Formula	Symmetry	System	Functional	Remark	Result
niobium vanadium molybdenum silicide NbV3Mo2Si4	Amm2, No. 38	-	DFT (LDA)	doubtful: it includes the strain energy of another functional's geometry	E_form -0.47 eV per atom
SrCaLaFe3O9	P3m1	-	BEEF-vdW	-	E_form -2.19 eV per atom
AgCu9	P4/m	(110) surface, 12.2 Å film	DFT-PBEsol	doubtful	D(E) averaged from about 0.2 eV below to about 0.2 eV above E_F 0.301 states/eV per atom
In2AlN2As	P3m1, No. 156	S_As, 1 of 4 replaced	r2SCAN+SOC	-	D(E) averaged from about 0.4 eV below to about 0.4 eV above E_F 0.065 states/eV per atom
ScIn intermetallic	P4/mmm, No. 123	neutral V_In, supercell of 32 atoms	r2SCAN+rVV10	-	D(E) averaged from about 0.4 eV below to about 0.4 eV above E_F 0.853 states/eV per atom
zirconium tin selenide ZrSnSe4	C2/m, No. 12	isolated sheet, 1 layer thick	rev-vdW-DF2	-	workfunction 6.05 eV
Ca3AgIn2 intermetallic	P4/mmm, No. 123	(110) facet, d_slab = 7.8 Å	rev-vdW-DF2	-	calculated energy gap 0.00 eV
BaLaNO(11-20) surface	R3m, No. 160	d_slab = 9.4 Å	vdW-DF	-	calculated minimum direct band gap 1.212 eV